DFT results

- cubic Ir2ZnGe (Fm-3m, No. 225): PBEsol unit cell dimension a 6.032 Å, calculated density 15.81 g/cm3, average nearest-neighbour interatomic distance 2.612 Å
- trigonal ZnCd3S3Te (P3m1, No. 156), +2% uniaxial strain along [11-20]: r2SCAN unit cell dimension a 4.171 Å, c-axis length 13.77 Å, calculated density 4.941 g/cm3, average nearest-neighbour interatomic distance 2.507 Å, shortest bond length from Te to its first coordination sphere 2.751 Å, maximum first-shell bond length around tellurium 2.819 Å
- trigonal Y3PSb2 (P-3m1, No. 164): r2SCAN unit cell dimension a 4.239 Å, c-axis length 10.56 Å, calculated density 5.469 g/cm3, average nearest-neighbour interatomic distance 2.983 Å, shortest bond length from P to its first coordination sphere 2.900 Å, maximum first-shell bond length around phosphorus 2.900 Å
- rhombohedral Hf4Y3LaO14 (R-3m, No. 166), -1.5% biaxial strain in the (0001) plane: HSE06 unit cell dimension a 7.314 Å, c-axis length 18.39 Å, calculated density 7.859 g/cm3, average nearest-neighbour interatomic distance 2.100 Å, shortest bond length from Y to its first coordination sphere 2.217 Å, maximum first-shell bond length around yttrium 2.531 Å
- tetragonal Ni9Co2As (P4/mmm, No. 123), -2.4% biaxial strain in the (001) plane: PBEsol unit cell dimension a 3.403 Å, c-axis length 10.78 Å, calculated density 9.590 g/cm3, average nearest-neighbour interatomic distance 2.406 Å, shortest bond length from Co to its first coordination sphere 2.406 Å, maximum first-shell bond length around cobalt 2.452 Å
- orthorhombic NiRuMoW (Pmm2, No. 25), +1.6% uniaxial strain along [010]: r2SCAN unit cell dimension a 2.740 Å, unit-cell edge length b 4.391 Å, c-axis length 4.664 Å, calculated density 13.01 g/cm3, average nearest-neighbour interatomic distance 2.654 Å, shortest bond length from W to its first coordination sphere 2.682 Å
- monoclinic PbPd6Sb (C2/m, No. 12), P4/mmm order: r2SCAN unit cell dimension a 8.123 Å, unit-cell edge length b 8.120 Å, c-axis length 4.030 Å, calculated density 12.09 g/cm3, average nearest-neighbour interatomic distance 2.840 Å
- tetragonal ZrMgF6 (P4/mmm, No. 123), +1.6% biaxial strain in the (001) plane: HSE06 unit cell dimension a 4.132 Å, c-axis length 8.093 Å, calculated density 2.759 g/cm3, average nearest-neighbour interatomic distance 2.007 Å, shortest bond length from Mg to its first coordination sphere 2.066 Å, maximum first-shell bond length around magnesium 2.136 Å